First-principles data

At the r2SCAN+rVV10 level, Bi2OF4 (space group C2/c, no. 15) shows a ρ_calc of 8.84 g/cc, a formation energy with respect to competing phases of -5 meV per atom and an E_coh of 4.01 eV atom⁻¹. At the r2SCAN+rVV10 level, Mo5As4 (space group I4/m, no. 87) shows a ρ_calc of 8.57 g/cc, a formation energy with respect to competing phases of -64 meV per atom, an E_coh of 5.02 eV atom⁻¹ and a Fermi-level density of states of 0.40 per eV per atom. At the r2SCAN+U level, Zn4Cr3V(P2O7)4 (space group P1, no. 1) shows a ρ_calc of 3.92 g/cc and a formation energy with respect to competing phases of 31 meV per atom. According to r2SCAN, Sr3SnO4 (space group Pmn21) has a ρ_calc of 5.38 g/cc, a formation energy with respect to competing phases of 79 meV per atom and an E_coh of 5.07 eV atom⁻¹.